[HSE06 on r²SCAN geometries] a-InGaZnO (In:Ga:Zn = 1:1:4), O atom (neighbours Ga at 1.84 Å (which has 4 O), Zn at 1.91 Å (4 O), Zn at 1.98 Å (4 O); 2.44 Å from the defect) at interstitial H (charge 0; as H on metal; nearest metals Zn at 1.7 Å, Zn at 1.8 Å, Ga at 3.1 Å, Ga at 3.2 Å and Zn at 3.7 Å) (remark: a learned potential made the glass; the structure isn't a minimum in HSE06; this form is never the stable one in HSE06): isotropic ¹⁷O hyperfine coupling = -33.9 MHz, principal ¹⁷O hyperfine value (smallest in size) = -15.8 MHz, principal ¹⁷O hyperfine value (middle in size) = -16.0 MHz, principal ¹⁷O hyperfine value (largest in size) = -70.0 MHz
[ωB97M-V//ωB97X-D3(BJ)] the gas-phase dissociative ionization e⁻ + FeCp(NH2) → FeCp⁺ + NH2 + 2 e⁻ (remark: not checked against measurements): thermochemical threshold energy at 0 K = 10.27 eV
[HSE06 ΔSCF on HSE06+D3(BJ) geometries] amorphous HfO2/monolayer MoS2 stack, Hf atom (bonded to 7 O at 2.09 to 2.32 Å; 5.5 Å into the amorphous HfO2 from the interface) in a stack (remark: atoms' shifts narrowly missed their lab check; one small model of the interface; the frozen core made Hf's shifts 21% too large in test molecules): core-level Hf 4f binding-energy shift (relative to the mean line inside the amorphous HfO2) = 0.32 eV
[r²SCAN+rVV10] AsH3/α-quartz SiO2(0001) (bare, Si–O–Si-terminated), associative (non-dissociative) adsorption at 0.70 nm⁻²: net Bader charge on the adsorbate = 0.01 e, vacuum level shift on adsorption = 0.02 eV
[binary-encounter-Bethe (BEB) theory on Hartree-Fock orbitals with an ωB97M-V threshold] gaseous AlOCl2, name: dichlorooxoaluminium (remark: not checked against measurements): peak total electron-impact ionization cross section = 9.33 Å², electron energy at the peak of the ionization cross section = 76 eV
[ωB97M-V/SMD//B3LYP-D4 with 12 explicit outer waters] the aqueous half-reaction [WO(OH)(H2O)4]²⁺ + H⁺ + e⁻ ⇌ [W(OH)2(H2O)4]²⁺ (remark: the method's mean absolute error on like measurements is 0.19 V): standard reduction potential vs SHE = -0.53 V
[HISS] O vacancy near the (0001)-oriented 4H-SiC/Al2O3 interface, 0.8 Å into the amorphous Al2O3 from interface 1, the Si face, (0001), of 4H-SiC against Al2O3, at a site bonded to 1 Al + 1 Si (remark: one site in one model; a metastable level in HSE06; a lower structure may be missing; the same calculation in HSE06 missed its lab check): transition level above valence band of 4H-SiC (+2/+1) = 1.58 eV
[PBEsol ΔSCF on r²SCAN+rVV10 geometries] bare Rh(111) surface, O atom (in O2; bonded to O, and to 2 Rh of the surface) of reacted O3 (split into O (on Rh) and O2 (on Rh)), at a coverage of 1.01/nm² (remark: not checked against measurements; other products may be lower): core-level O 1s binding-energy shift (relative to O bonded to O in gaseous O3, after adding the adsorbate-free surface's work function) = -4.85 eV
[ωB97M-V/C-PCM//B3LYP-D4] the aqueous cleavage of the Si-O bond of Si(OH)3-OSi(OH)F2 (a cluster model of SiO2) by HF, 3 further explicit waters, etchant at 1 mol/L, associative path (remark: this method missed its lab check; the change with temperature is unreliable): log10 of the Eyring rate per bond in s⁻¹ (80 °C, 1 mol/L of etchant) = 4.4
[r²SCAN on r²SCAN+rVV10 geometries] bare Ir(111) surface, C atom (in C4O4W; bonded to O and W, and to Ir of the surface) of reacted W(CO)6 (split into C4O4W (on Ir) and 2 × CO (on Ir)), at a coverage of 0.98/nm² (remark: other products may be lower): Bader charge of C (ground state) = 0.73 e, Bader charge of C (with the core hole, counting its charge) = 0.06 e, adsorbate's gain of Bader electrons with the core hole (which overstates the charge transfer) = 1.06
[DFT-HSE06] La2RhIn8 (P4/mmm), r2SCAN structure: ballistic conductance per area (across the (001) plane) = 0.284 ×10¹⁵ S/m², ballistic conductance per area (across the (100) plane) = 0.461 ×10¹⁵ S/m², ballistic conductance per area (across the (110) plane) = 0.483 ×10¹⁵ S/m², ballistic conductance per area (across the (101) plane) = 0.450 ×10¹⁵ S/m², ballistic conductance per area (across the (111) plane) = 0.470 ×10¹⁵ S/m²
[r²SCAN with spin–orbit coupling] orthorhombic Zn3Y (Pnma), after r2SCAN structural relaxation, unit cell with b < a < c: ballistic conductance per area (across the (001) plane) = 0.318 ×10¹⁵ S/m², ballistic conductance per area (across the (100) plane) = 0.422 ×10¹⁵ S/m², ballistic conductance per area (across the (010) plane) = 0.486 ×10¹⁵ S/m², ballistic conductance per area (across the (110) plane) = 0.471 ×10¹⁵ S/m², ballistic conductance per area (across the (101) plane) = 0.429 ×10¹⁵ S/m², ballistic conductance per area (across the (011) plane) = 0.473 ×10¹⁵ S/m²
[LAK on r²SCAN geometries] low-density amorphous InGaZnO4 (5.53 g/cm³), In atom (bonded to 5 O; to 6 O without the defect; 2.12 Å from the defect) at an O vacancy (charge +2; the missing O was bonded to 2 In and 1 Ga; nearest metals In at 2.1 Å, In at 2.5 Å, Ga at 2.6 Å, Ga at 3.2 Å and Zn at 3.6 Å) (remark: such values missed their lab check, which had only other elements; a learned potential made the glass; includes a lasting rearrangement of the glass; the sign means little, as η is near 1): quadrupole coupling C_Q of ¹¹⁵In = 239 MHz
[r²SCAN+rVV10] InMe3 adsorbed on hydroxylated wurtzite ZnO(10-10), with 3.0 terminal OH, 3.0 bridging OH and 3.0 H2O per nm², associative (non-dissociative) adsorption at 0.75 nm⁻² (remark: a bond of the surface opens): net Bader charge on the adsorbate = -0.05 e, vacuum level shift on adsorption = 0.61 eV
[rev-vdW-DF2] hexagonal vanadium disilicide (P6222), (10-12) facet, outer planes as cut: V/VSi/Si/Si2 at depths of 0.0/0.4/0.8/1.2 Å (remark: not checked against measurements): surface energy (at mid-range chemical potentials) = 2.94 J/m², surface energy (Si-poor limit) = 2.89 J/m², surface energy (Si-rich limit) = 2.99 J/m²
[r²SCAN+rVV10] β-Si3N4(0001) with 6.0 OH/nm² and 6.0 NH/nm², (cyclopentadienyl)trimethoxohafnium adsorbed, 1.50 nm² surface unit cell (remark: not checked against measurements; the slab has a lower form): molecular adsorption energy (negative if bound) = -1.26 eV